Computed values

r2SCAN meta-GGA predicts that cubic MgCuAg2 (Fm-3m) has a ratio of absorption cross-section to particle volume for a small sphere suspended in water at wavelengths of 400 to 700 nm of 36 μm²/μm³ and a ratio of absorption cross-section to particle volume for a small sphere suspended in water at wavelengths of 700 to 1350 nm of 0.45 μm²/μm³.

r2SCAN meta-GGA gives Pt8Zn2Al (C2/m) a ratio of absorption cross-section to particle volume for a small sphere suspended in water at wavelengths of 400 to 700 nm of 14 μm²/μm³ and a ratio of absorption cross-section to particle volume for a small sphere suspended in water at wavelengths of 700 to 1350 nm of 3.5 μm²/μm³.

r2SCAN meta-GGA predicts that type-II clathrate RbNa2Ge17 has a ratio of absorption cross-section to particle volume for a small sphere suspended in water at wavelengths of 400 to 700 nm of 7.1 μm²/μm³ and a ratio of absorption cross-section to particle volume for a small sphere suspended in water at wavelengths of 700 to 1350 nm of 13 μm²/μm³.

r2SCAN meta-GGA gives cubic Zn8As5P (F-43m) a ratio of absorption cross-section to particle volume for a small sphere suspended in water at wavelengths of 400 to 700 nm of 9.2 μm²/μm³ and a ratio of absorption cross-section to particle volume for a small sphere suspended in water at wavelengths of 700 to 1350 nm of 8.7 μm²/μm³.

r2SCAN meta-GGA predicts that cubic RhPdAuSn (F-43m) has a ratio of absorption cross-section to particle volume for a small sphere suspended in water at wavelengths of 400 to 700 nm of 21 μm²/μm³ and a ratio of absorption cross-section to particle volume for a small sphere suspended in water at wavelengths of 700 to 1350 nm of 7.4 μm²/μm³.

r2SCAN meta-GGA predicts that Ba3Ag2Sn4 (C2/m) has a ratio of absorption cross-section to particle volume for a small sphere suspended in water at wavelengths of 400 to 700 nm of 16 μm²/μm³ and a ratio of absorption cross-section to particle volume for a small sphere suspended in water at wavelengths of 700 to 1350 nm of 5.9 μm²/μm³.

r2SCAN meta-GGA gives cubic Ca8N (Fm-3m) a ratio of absorption cross-section to particle volume for a small sphere suspended in water at wavelengths of 400 to 700 nm of 62 μm²/μm³ and a ratio of absorption cross-section to particle volume for a small sphere suspended in water at wavelengths of 700 to 1350 nm of 11 μm²/μm³.

r2SCAN meta-GGA predicts that tetragonal Ti5Fe4Ni (P4/mmm) has a ratio of absorption cross-section to particle volume for a small sphere suspended in water at wavelengths of 400 to 700 nm of 9.5 μm²/μm³ and a ratio of absorption cross-section to particle volume for a small sphere suspended in water at wavelengths of 700 to 1350 nm of 4.9 μm²/μm³.

r²SCAN+rVV10 predicts that Y4PTe3 (Cmmm) has a ratio of absorption cross-section to particle volume for a small sphere suspended in water at wavelengths of 400 to 700 nm of 17 μm²/μm³ and a ratio of absorption cross-section to particle volume for a small sphere suspended in water at wavelengths of 700 to 1350 nm of 14 μm²/μm³.

r2SCAN meta-GGA predicts that tetragonal Ir2TaAl (P4/mmm) has a ratio of absorption cross-section to particle volume for a small sphere suspended in water at wavelengths of 400 to 700 nm of 9.9 μm²/μm³ and a ratio of absorption cross-section to particle volume for a small sphere suspended in water at wavelengths of 700 to 1350 nm of 9.5 μm²/μm³.

r2SCAN meta-GGA gives tetragonal ScHf2Ga9 (P4/mmm) a ratio of absorption cross-section to particle volume for a small sphere suspended in water at wavelengths of 400 to 700 nm of 12 μm²/μm³ and a ratio of absorption cross-section to particle volume for a small sphere suspended in water at wavelengths of 700 to 1350 nm of 3.9 μm²/μm³.

r2SCAN meta-GGA gives tetragonal HfZr4C5 (I4/mmm) a ratio of absorption cross-section to particle volume for a small sphere suspended in water at wavelengths of 400 to 700 nm of 16 μm²/μm³ and a ratio of absorption cross-section to particle volume for a small sphere suspended in water at wavelengths of 700 to 1350 nm of 6.5 μm²/μm³.